At the G0W0@ωB97X-D3(BJ)//ωB97X-D3(BJ) level, gaseous Co(CO)2(NO)(PMe3) (name: dicarbonyl(nitrosyl)(trimethylphosphine)cobalt) (remark: not checked against measurements; spin-contaminated) shows an ionisation energy of occupied level 1, counted from the highest, degenerate levels grouped of 7.5 eV, an ionisation energy of occupied level 2, counted from the highest, degenerate levels grouped of 7.7 eV, an ionisation energy of occupied level 3, counted from the highest, degenerate levels grouped of 7.7 eV, an ionisation energy of occupied level 4, counted from the highest, degenerate levels grouped of 7.8 eV, an ionisation energy of occupied level 5, counted from the highest, degenerate levels grouped of 8.2 eV and an ionisation energy of occupied level 6, counted from the highest, degenerate levels grouped of 8.5 eV.
According to G0W0@ωB97X-D3(BJ)//ωB97X-D3(BJ), gaseous MoO2(NH2)2 (name: diamidodioxomolybdenum) (remark: not checked against measurements) has an ionisation energy of occupied level 1, counted from the highest, degenerate levels grouped of 9.9 eV, an ionisation energy of occupied level 2, counted from the highest, degenerate levels grouped of 10.9 eV, an ionisation energy of occupied level 3, counted from the highest, degenerate levels grouped of 11.1 eV, an ionisation energy of occupied level 4, counted from the highest, degenerate levels grouped of 11.9 eV, an ionisation energy of occupied level 5, counted from the highest, degenerate levels grouped of 12.8 eV and an ionisation energy of occupied level 6, counted from the highest, degenerate levels grouped of 13.1 eV.
According to G0W0@ωB97X-D3(BJ)//ωB97X-D3(BJ), gaseous Sn(NMe2) (name: (dimethylamido)tin) (remark: not checked against measurements) has an ionisation energy of occupied level 1, counted from the highest, degenerate levels grouped of 6.5 eV, an ionisation energy of occupied level 2, counted from the highest, degenerate levels grouped of 8.5 eV, an ionisation energy of occupied level 3, counted from the highest, degenerate levels grouped of 9.8 eV, an ionisation energy of occupied level 4, counted from the highest, degenerate levels grouped of 10.3 eV, an ionisation energy of occupied level 5, counted from the highest, degenerate levels grouped of 13.1 eV and an ionisation energy of occupied level 6, counted from the highest, degenerate levels grouped of 13.2 eV.
According to G0W0@ωB97X-D3(BJ)//ωB97X-D3(BJ), gaseous GeBr3 (name: tribromogermyl radical) (remark: not checked against measurements) has an ionisation energy of occupied level 1, counted from the highest, degenerate levels grouped of 9.2 eV, an ionisation energy of occupied level 2, counted from the highest, degenerate levels grouped of 10.9 eV, an ionisation energy of occupied level 3, counted from the highest, degenerate levels grouped of 11.1 eV, an ionisation energy of occupied level 4, counted from the highest, degenerate levels grouped of 11.4 eV, an ionisation energy of occupied level 5, counted from the highest, degenerate levels grouped of 11.6 eV and an ionisation energy of occupied level 6, counted from the highest, degenerate levels grouped of 12.1 eV.
At the G0W0@ωB97X-D3(BJ)//ωB97X-D3(BJ) level, gaseous Ir(C2H4)(CO) (name: carbonyl(ethylene)iridium) (remark: not checked against measurements) shows an ionisation energy of occupied level 1, counted from the highest, degenerate levels grouped of 7.7 eV, an ionisation energy of occupied level 2, counted from the highest, degenerate levels grouped of 8.2 eV, an ionisation energy of occupied level 3, counted from the highest, degenerate levels grouped of 8.5 eV, an ionisation energy of occupied level 4, counted from the highest, degenerate levels grouped of 8.6 eV, an ionisation energy of occupied level 5, counted from the highest, degenerate levels grouped of 9.1 eV and an ionisation energy of occupied level 6, counted from the highest, degenerate levels grouped of 9.2 eV.
According to G0W0@ωB97X-D3(BJ)//ωB97X-D3(BJ), gaseous Cr(CO)5(NH3) (name: amminepentacarbonylchromium) (remark: not checked against measurements) has an ionisation energy of occupied level 1, counted from the highest, degenerate levels grouped of 7.3 eV, an ionisation energy of occupied level 2, counted from the highest, degenerate levels grouped of 7.7 eV, an ionisation energy of occupied level 3, counted from the highest, degenerate levels grouped of 13.0 eV, an ionisation energy of occupied level 4, counted from the highest, degenerate levels grouped of 13.5 eV, an ionisation energy of occupied level 5, counted from the highest, degenerate levels grouped of 13.6 eV and an ionisation energy of occupied level 6, counted from the highest, degenerate levels grouped of 14.1 eV.
At the G0W0@ωB97X-D3(BJ)//ωB97X-D3(BJ) level, gaseous ZrMeCl3 (name: trichloro(methyl)zirconium) (remark: not checked against measurements) shows an ionisation energy of occupied level 1, counted from the highest, degenerate levels grouped of 10.7 eV, an ionisation energy of occupied level 2, counted from the highest, degenerate levels grouped of 11.9 eV, an ionisation energy of occupied level 3, counted from the highest, degenerate levels grouped of 12.2 eV, an ionisation energy of occupied level 4, counted from the highest, degenerate levels grouped of 12.6 eV, an ionisation energy of occupied level 5, counted from the highest, degenerate levels grouped of 13.3 eV and an ionisation energy of occupied level 6, counted from the highest, degenerate levels grouped of 13.5 eV.
At the G0W0@ωB97X-D3(BJ)//ωB97X-D3(BJ) level, gaseous TaCl5(AsH3) (name: (arsine)pentachlorotantalum) (remark: not checked against measurements) shows an ionisation energy of occupied level 1, counted from the highest, degenerate levels grouped of 10.6 eV, an ionisation energy of occupied level 2, counted from the highest, degenerate levels grouped of 10.8 eV, an ionisation energy of occupied level 3, counted from the highest, degenerate levels grouped of 11.5 eV, an ionisation energy of occupied level 4, counted from the highest, degenerate levels grouped of 12.8 eV, an ionisation energy of occupied level 5, counted from the highest, degenerate levels grouped of 13.2 eV and an ionisation energy of occupied level 6, counted from the highest, degenerate levels grouped of 13.6 eV.
At the G0W0@ωB97X-D3(BJ)//ωB97X-D3(BJ) level, gaseous AsH2(SMe) (name: (methanethiolato)arsine) shows an ionisation energy of occupied level 1, counted from the highest, degenerate levels grouped of 9.2 eV, an ionisation energy of occupied level 2, counted from the highest, degenerate levels grouped of 10.1 eV, an ionisation energy of occupied level 3, counted from the highest, degenerate levels grouped of 11.1 eV, an ionisation energy of occupied level 4, counted from the highest, degenerate levels grouped of 13.2 eV, an ionisation energy of occupied level 5, counted from the highest, degenerate levels grouped of 13.5 eV and an ionisation energy of occupied level 6, counted from the highest, degenerate levels grouped of 15.1 eV.
At the G0W0@ωB97X-D3(BJ)//ωB97X-D3(BJ) level, gaseous AlH(AsH3) (name: (arsine)hydridoaluminium) shows an ionisation energy of occupied level 1, counted from the highest, degenerate levels grouped of 7.5 eV.
According to G0W0@ωB97X-D3(BJ)//ωB97X-D3(BJ), gaseous CrOCl4 (name: tetrachlorooxochromium) (remark: not checked against measurements; spin-contaminated) has an ionisation energy of occupied level 1, counted from the highest, degenerate levels grouped of 10.9 eV, an ionisation energy of occupied level 2, counted from the highest, degenerate levels grouped of 11.0 eV, an ionisation energy of occupied level 3, counted from the highest, degenerate levels grouped of 11.2 eV, an ionisation energy of occupied level 4, counted from the highest, degenerate levels grouped of 11.5 eV, an ionisation energy of occupied level 5, counted from the highest, degenerate levels grouped of 11.6 eV and an ionisation energy of occupied level 6, counted from the highest, degenerate levels grouped of 12.1 eV.
According to G0W0@ωB97X-D3(BJ)//ωB97X-D3(BJ), gaseous TiCl3(OtBu) (name: (tert-butoxo)trichlorotitanium) (remark: not checked against measurements) has an ionisation energy of occupied level 1, counted from the highest, degenerate levels grouped of 11.2 eV, an ionisation energy of occupied level 2, counted from the highest, degenerate levels grouped of 11.3 eV, an ionisation energy of occupied level 3, counted from the highest, degenerate levels grouped of 12.1 eV, an ionisation energy of occupied level 4, counted from the highest, degenerate levels grouped of 12.2 eV, an ionisation energy of occupied level 5, counted from the highest, degenerate levels grouped of 12.5 eV and an ionisation energy of occupied level 6, counted from the highest, degenerate levels grouped of 12.9 eV.
According to G0W0@ωB97X-D3(BJ)//ωB97X-D3(BJ), gaseous NI2 (name: nitrogen diiodide) (remark: not checked against measurements) has an ionisation energy of occupied level 1, counted from the highest, degenerate levels grouped of 9.3 eV, an ionisation energy of occupied level 2, counted from the highest, degenerate levels grouped of 9.6 eV, an ionisation energy of occupied level 3, counted from the highest, degenerate levels grouped of 9.8 eV, an ionisation energy of occupied level 4, counted from the highest, degenerate levels grouped of 9.9 eV, an ionisation energy of occupied level 5, counted from the highest, degenerate levels grouped of 10.5 eV and an ionisation energy of occupied level 6, counted from the highest, degenerate levels grouped of 11.7 eV.
At the G0W0@ωB97X-D3(BJ)//ωB97X-D3(BJ) level, gaseous Ga(SH) (name: (sulfanyl)gallium) shows an ionisation energy of occupied level 1, counted from the highest, degenerate levels grouped of 8.8 eV.
According to G0W0@ωB97X-D3(BJ)//ωB97X-D3(BJ), gaseous V(NtBu)F3 (name: (tert-butylimido)trifluorovanadium) (remark: not checked against measurements) has an ionisation energy of occupied level 1, counted from the highest, degenerate levels grouped of 11.0 eV, an ionisation energy of occupied level 2, counted from the highest, degenerate levels grouped of 13.1 eV, an ionisation energy of occupied level 3, counted from the highest, degenerate levels grouped of 13.5 eV, an ionisation energy of occupied level 4, counted from the highest, degenerate levels grouped of 13.9 eV, an ionisation energy of occupied level 5, counted from the highest, degenerate levels grouped of 14.2 eV and an ionisation energy of occupied level 6, counted from the highest, degenerate levels grouped of 14.5 eV.
At the G0W0@ωB97X-D3(BJ)//ωB97X-D3(BJ) level, gaseous SnH3(tBu) (name: (tert-butyl)trihydridotin) shows an ionisation energy of occupied level 1, counted from the highest, degenerate levels grouped of 9.5 eV.